DFT (PBEsol) predicts that Sr2Ag6AlGa3 (P-6m2) has an average volume per atom of 20.1 Å^3/atom. DFT (r2SCAN) predicts that InSeF (P63mc) (remark: doubtful) has a direction-averaged optical dielectric constant of 7.276 and a static refractive index n(0) averaged over directions of 2.697. DFT-LDA predicts that MoV2O8 (Cmm2) (+2% axial strain along [001] at fixed cross-section) has a computed Eg^dir of 1.328 eV. DFT (r2SCAN) predicts that In2Ga3P2As3 (Imm2) (-1% biaxial strain in the (001) plane) (remark: without LO-TO splitting) has a highest optical phonon frequency at Γ of 355 1/cm. hybrid DFT (HSE06) gives InAl2P3 (Immm) a lowest q = 0 optical phonon frequency ν_opt (minus sign if imaginary) of 27.90 1/cm. hybrid DFT (HSE06) gives NbZrP (I4/mmm) (remark: without LO-TO splitting) a highest optical phonon frequency at Γ of 340 1/cm. mBEEF gives Sn2Pb2S3Te (Pmmm) an average volume per atom of 27.5 Å^3/atom. DFT (PBEsol) predicts that HgCd4S4Te (Imm2) ((001) in-plane biaxial strain of -2%) has a lowest q = 0 optical phonon frequency ν_opt (minus sign if imaginary) of 25.65 1/cm. PET-OMAD-S (machine-learned potential) predicts that TlHg (Pm-3m) (remark: without LO-TO splitting) has a highest optical phonon frequency at Γ of 60 1/cm. DFT-LDA predicts that PdSbAs (Pmn21) has an average volume per atom of 20.5 Å^3/atom. optB88-vdW gives Zn3Hg2MgTe6 (P3m1) a ΔHf of -0.38 eV/atom. DFT-LDA predicts that FeV3Nb2 (R-3m) ((0001) in-plane biaxial strain of -1.5%) has a near-Fermi-level density of states (DOS, window half-width ≈ 0.2 eV) of 1.006 states/eV per atom. DFT (r2SCAN) gives ordered SrSe0.5Te0.5 (R-3m) an average volume per atom of 34.2 Å^3/atom. mBEEF predicts that HfZr2Pb3O9 (P3m1) (remark: doubtful: it includes the strain energy of another functional's geometry) has a ΔHf of -2.72 eV/atom. HSE06+D3 gives BSeF (Amm2) (remark: without LO-TO splitting) a highest optical phonon frequency at Γ of 1347 1/cm. DFT (PBEsol) gives BiPbO2F (P21/m) (-0.75% strain applied along the [001] axis) a total energy per atom referenced to zero strain of 0.128 meV per atom and a uniaxial normal stress (compression negative) of -0.304 GPa.